First-principles data

Formula; Symmetry; System; Theory; Remark; Result
amorphous InZnO_x (In/Zn = 2/1); -; "In atom (bonded to 5 O; 2.91 Å from the defect) at interstitial H (charge +1; as a hydroxyl; nearest metals In at 2.7 Å, In at 2.8 Å, Zn at 2.8 Å, In at 2.9 Å and In at 3.1 Å)"; DFT (r2SCAN); "such values missed their lab check, which had only other elements; a learned potential made the glass"; "¹¹⁵In quadrupolar coupling constant C_Q 195 MHz; EFG asymmetry parameter η 0.77"
the gas-phase protolysis RhCl(CO)2 + CH3CH2OH → Rh(CH3CH2O)(CO)2 + HCl; -; -; ωB97X-D3(BJ); -; "molar reaction entropy Δ_rS at T = 298 K and p = 1 bar -34.3 J/(mol K); ΔZPE of reaction -14.7 kJ mol⁻¹"
individual Nb atom on a free-standing 1H-WSe2 membrane with a defect cut from its upper face by removing one W and three Se atoms bonded to it; -; relaxed adsorption configuration, approached from below; r2SCAN+rVV10; this method missed its lab check; height above the mid-plane of the sheet -0.16 Å
V_O–N complex near the a-HfO2/a-SiO2 interface; -; 1.2 Å from interface 1 on the amorphous HfO2 side; DFT (r2SCAN); "one site in one model; a nearby site is lower; a lower state of another sort isn't counted; a lower structure may be missing; not checked against measurements"; "energy change on passivation, atoms exchanged with N2 molecules, Fermi level at midgap of amorphous HfO2 (negative if exothermic) -0.71 eV; E_reaction (passivation by NH3, −3/2 H2) at E_F = E_midgap of a-HfO2, negative for exothermic 0.28 eV"
NiSi2; Fm-3m, no. 225; diffusion of interstitial gold; DFT (r2SCAN); not checked against measurements; "migration energy for three-dimensional diffusion 1.93 eV; formation energy of the highest transition state for Au migration, referenced to bulk Au 5.74 eV"
Al3Ni2; P-3m1, no. 164; free-standing 1 nm thick (11-20) film, 5 atomic layers thick, [0001] transport at 300 K, states projected onto atom-centered spheres; DFT (r2SCAN); -; "layer-resolved ballistic conductance fraction (layer 1 from the top, mixed Al–Ni plane) 23.7 %; layer-resolved ballistic conductance fraction (layer 2 from the top, mixed Al–Ni plane) 18.8 %; layer-resolved ballistic conductance fraction (layer 3 from the top, mixed Al–Ni plane) 15.0 %"
amorphous InZnO_x (In/Zn = 1/3); -; "O atom (neighbours Zn at 1.87 Å (which has 4 O), Zn at 1.88 Å (4 O), Zn at 1.93 Å (4 O); 2.94 Å from the defect) at an O vacancy (charge 0; the missing O was bonded to 2 In and 1 Zn; nearest metals In at 2.0 Å, In at 2.1 Å, Zn at 2.6 Å, Zn at 2.8 Å and Zn at 3.4 Å)"; DFT (r2SCAN); "not checked against measurements; a learned potential made the glass; it may ionize in a larger cell; with the core hole its sign may differ"; "initial-state O 1s binding energy relative to the average for oxygen in the defect-free film -0.43 eV; initial-state oxygen 1s core-electron binding energy minus that of the same atom without the defect 0.22 eV"
cubic O3Y2; Ia-3, no. 206; Sb(Y), on Y bonded to 6 O at 2.28 Å on average, magnetization 0 μB per cell at charge 0 and 1 μB per cell at charge -1, not the lowest-energy form at charge -1; DFT (r2SCAN); "one charge is never the lowest (negative U); the host also self-traps holes; such values missed their lab check"; 0 K emission peak width (FWHM) for capture of a VBM hole by the -1 charge state 0.47 eV
RuO4* → RuO3* + O* on Ru(0001) already carrying 5.9 × 10¹⁴ CH3/cm²; -; A = 1.02 nm²; harmonic transition-state theory on optB88-vdW//rev-vdW-DF2; "the same calculation in rev-vdW-DF2 missed its lab check on clean surfaces' barriers; an adsorbed state may be short-lived; it may split as it lands; may be too fast, as any rise to the separated fragments isn't counted"; "decadic logarithm of the forward rate coefficient in s⁻¹ at 200 °C 12.4; decadic logarithm of the forward rate coefficient in s⁻¹ at 300 °C 12.4; decadic logarithm of the forward rate coefficient in s⁻¹ at 400 °C 12.5"
reaction of adsorbed Si3H8 with adsorbed iodine to form adsorbed SiH3SiH2SiH2 and adsorbed HI on Mo/Si-terminated tetragonal MoSi2(110); -; -; harmonic transition-state theory on r2SCAN+rVV10//rev-vdW-DF2; "the same calculation in rev-vdW-DF2 missed its lab check on barriers; a bond is so stretched that an adsorbate may be little more than its pieces"; log10 k_b (s⁻¹ per site, unit coverages) at 300 °C 10.9
amorphous GaZnO_x (Ga/Zn = 1/2); -; "O atom (bonded to 1 Ga and 3 Zn; to 1 Ga and 2 Zn without the defect; 3.36 Å from the defect) at an O vacancy holding one H (charge -1; as H on metal; the missing O was bonded to 1 Ga and 3 Zn; nearest metals Ga at 1.8 Å, Zn at 2.1 Å, Zn at 2.2 Å, Zn at 2.8 Å and Zn at 3.2 Å)"; DFT (r2SCAN); "not checked against measurements; a learned potential made the glass; metals trap two of the electrons, and in HSE06 such forms are almost never as stable as charge +1; without the cell's charged background, about 0.2 eV higher per unit of positive charge; with the core hole its sign may differ"; "initial-state O 1s binding energy relative to the average for oxygen in the defect-free film 0.39 eV; initial-state oxygen 1s core-electron binding energy minus that of the same atom without the defect 0.12 eV"
gas-phase dissociative electron attachment e⁻ + Ru(NH2)(hfac)(CO)2 → Ru(NH2)(CO)2 + hfac⁻; -; hfac: hexafluoroacetylacetonato; ωB97M-V//ωB97X-D3(BJ); not checked against measurements; thermochemical threshold E_th(0 K) -0.40 eV
initially bare α-quartz SiO2(0001), closed by siloxane bridges, after replacing 7.0 O per nm² by 2 Cl each; -; removal of one surface atom as SiCl4(g), 1.44 nm² cell; RPBE//r2SCAN+rVV10; "not checked against measurements; a rebuilt layer, which a real surface needn't reach; an upper bound"; removal energy of the most easily removed site found, with surface species providing any ligands -1.48 eV
SiMe2(NMe2)2 adsorbed on bare InP(110); -; coverage 0.68 × 10¹⁴ cm⁻², molecular state; ωB97M-V//r2SCAN+rVV10; the same calculation in r2SCAN+rVV10 missed its lab check; E_ad (negative values indicate attraction to the surface) -1.37 eV
zinc blende AsGa; -; Ta(i), charge +2, spin 3/2, about Td symmetry, nucleus: Ga with 4 As at 2.44 to 2.47 Å, 6.22 Å from the atom with the most spin, mean of 12 alike; hybrid DFT (HSE06); the isotropic part lacks core polarization; "isotropic hf interaction constant a of ⁶⁹Ga 2.59 MHz; b(⁶⁹Ga) (axial hf term, A∥ = a + 2b) 0.13 MHz"
gas-phase ion-pair formation e⁻ + Hf(OMe)4(py) → Hf(OMe)4⁻ + pyridine⁺ + e⁻; -; py: pyridine; B2GP-PLYP-D3(BJ)//ωB97X-D3(BJ); not checked against measurements; thermochemical threshold E_th(0 K) 10.67 eV